{"compound": "gas-phase proton-transfer reaction W(NH2)3Br2 + NH3 → W(NH2)4Br + HBr", "method": "transition-state theory with Eckart tunneling on ωB97M-V//ωB97X-D3(BJ)", "remark": "this method missed its lab check on rates; strong spin-orbit coupling is left out", "log10 P_rxn (per collision, T = 100 °C, high-pressure limit)": -10.0, "log10 P_rxn (per collision, T = 200 °C, high-pressure limit)": -8.7, "log10 P_rxn (per collision, T = 300 °C, high-pressure limit)": -7.9, "log10 P_rxn (per collision, T = 400 °C, high-pressure limit)": -7.2}
{"compound": "monoclinic ZrO2, space group P21/c, doped with terbium (12.5% of cation sites) and containing 3.12% compensating oxygen vacancies", "system": "zero external stress, random alloy modelled by one Zr28Tb4O62 SQS", "method": "r2SCAN meta-GGA", "remark": "not checked against measurements", "one third of the trace of the optical dielectric tensor": 4.71}
{"compound": "SiH4 on Si-terminated TaSi2(10-12) with 3.9 preadsorbed N(CH3)2 per nm²", "system": "supercell area of 1.53 nm²", "method": "optB88-vdW//rev-vdW-DF2", "remark": "the same calculation in rev-vdW-DF2 missed its lab check on clean surfaces; the layer rearranges into a higher form than its reference, and a lower one may exist", "adsorption energy, with more negative values meaning stronger binding [eV]": -0.12}
{"compound": "gaseous Mo(NtBu)(NMe2)2", "system": "name: (tert-butylimido)bis(dimethylamido)molybdenum", "method": "G0W0@ωB97X-D3(BJ)//ωB97X-D3(BJ)", "remark": "not checked against measurements; a ground state's spin is unsure", "binding energy of the occupied level numbered 19 from the HOMO, degenerate sets counted once [eV]": 17.4, "binding energy of the occupied level numbered 20 from the HOMO, degenerate sets counted once [eV]": 20.0, "binding energy of the occupied level numbered 21 from the HOMO, degenerate sets counted once [eV]": 22.2, "binding energy of the occupied level numbered 22 from the HOMO, degenerate sets counted once [eV]": 22.7, "binding energy of the occupied level numbered 23 from the HOMO, degenerate sets counted once [eV]": 22.8, "binding energy of the occupied level numbered 24 from the HOMO, degenerate sets counted once [eV]": 26.4}
{"compound": "sinoite (Si2N2O)", "system": "fluorine-phosphorus pair (F_O–P_Si), charge -2, C1 symmetry, atom: the defect's F, with 1 Si as neighbours", "method": "HSE06 at r2SCAN's lattice", "Einstein frequency along the stiffest axis (all other atoms fixed) [cm⁻¹]": 735}
{"compound": "CuAu-ordered AlGaAs2", "system": "palladium incorporated on the aluminum sublattice (Pd_Al), ordered alloy, chemical potentials referenced to the elemental phases", "method": "HSE06 hybrid DFT", "remark": "a hybrid suits this metal reservoir poorly; not checked against measurements", "defect formation energy at mid-gap [eV]": 2.28, "ground-state defect charge for EF − EV = Eg/2 [e]": -1, "formation energy (charge +1, Fermi level at VBM) [eV]": 2.27, "formation energy (charge 0, Fermi level at VBM) [eV]": 2.40, "formation energy (charge -1, Fermi level at VBM) [eV]": 3.20, "formation energy (charge -2, Fermi level at VBM) [eV]": 4.60}
{"compound": "a bilayer of WSiGeN4 (N-Si-N-W-N-Ge-N from the bottom) on MoSi2N4 in AbBcBbA BaAcAaB stacking", "system": "sites lettered from the bottom, anions in capitals, strained to a common lattice", "method": "optB86b-vdW", "remark": "not checked against measurements", "VBM relative to the vacuum level above [eV]": -5.792, "conduction band edge with respect to the vacuum level above the slab [eV]": -4.449}
{"compound": "La/V co-doped tetragonal HfO2 (P42/nmc) with 9.38% La and 9.38% V on the cation sites", "system": "zero external stress, random alloy modelled by one Hf26La3V3O64 SQS", "method": "r2SCAN+rVV10", "remark": "not checked against measurements; the tetragonal cell is distorted, and is tetragonal only on average", "one third of the trace of the optical dielectric tensor": 4.91}
{"compound": "(100) face of bare copper", "system": "ordered monolayer of the thiol C11H25NS (R-SH → RS* + ½ H2, R = 11-aminoundecyl), packing density 4.51 molecules/nm², 2 per supercell", "method": "rev-vdW-DF2", "remark": "this kind of calculation missed its lab check; without the metal adatoms that real thiolates bind; such tilts were far too large", "mean polar angle of the tail axes w.r.t. the surface normal [degrees]": 36.5}
{"compound": "wurtzite CdSe", "space_group": "P63mc", "system": "interstitial potassium atom (K_i), each chemical potential set to the energy per atom of the pure element", "method": "HSE06 hybrid DFT", "remark": "a lower state may be missing; not checked against measurements", "defect formation energy at mid-gap [eV]": -0.76, "ground-state defect charge for EF − EV = Eg/2 [e]": 1, "formation energy (charge +1, Fermi level at VBM) [eV]": -1.55}
{"compound": "Al_Mg-doped MgZnO2 (Pmc2_1, 3.12% of Mg sites, 6.6×10^20 cm^-3)", "system": "ordered alloy, periodically repeated neutral dopants, lattice constants fixed at the undoped r2SCAN values, no SOC", "method": "TASK on r2SCAN geometries", "remark": "not checked against measurements", "shift of the lowest VBM sublevel (doped − undoped) [eV]": -0.051, "weight of the lowest split VBM level in the spectral function [%]": 29, "dopant-induced energy shift of the second-lowest-lying state split from the valence-band edge [eV]": 0.019, "weight of the second-lowest split VBM level in the spectral function [%]": 61}
{"compound": "amorphous oxide of In and Zn in the atomic ratio 5:1", "system": "O atom (bonded to 2 In and 1 Zn; 1.56 Å from the defect) at interstitial H (charge -1; as a hydroxyl; nearest metals Zn at 2.3 Å, Zn at 2.6 Å, In at 2.7 Å, In at 2.7 Å and In at 3.0 Å)", "method": "HSE06 on r2SCAN geometries", "remark": "such values missed their lab check; a learned potential made the glass; it may ionize in a larger cell; metals trap two of the electrons, and in HSE06 such forms are almost never as stable as charge +1; includes a lasting rearrangement of the glass; the sign means little, as η is near 1", "C_Q(¹⁷O) [MHz]": 3.74}